Simulation summary

Formula  Symmetry  System  Theory  Result
Mo1 Se3 Ta1 Te1  Pmm2, orthorhombic  iron incorporated on the molybdenum sublattice (Fe_Mo) (next to 4 Se and 2 Te), 25% Fe-doped  LDA+SOC  density of states within about 0.4 eV of the Fermi level 0.490 states/eV per atom
O2 S1 W1  Cmmm, orthorhombic  -  r2SCAN meta-GGA  density of states within about 0.4 eV of the Fermi level 0.253 states/eV per atom
ordered Sn0.25Ge0.3125Si0.4375  Cm, monoclinic  carbon incorporated on the silicon sublattice (C_Si) (site 1 of 7), 1 out of 14  r²SCAN+rVV10  density of states within about 0.4 eV of the Fermi level 0.076 states/eV per atom
Co1 Hf1 Mn1 Nb1  F-43m, cubic  -  r2SCAN meta-GGA  density of states within about 0.4 eV of the Fermi level 0.510 states/eV per atom; spin polarisation near the Fermi level 50.00 %; largest spin moment on one atom 1.358 μB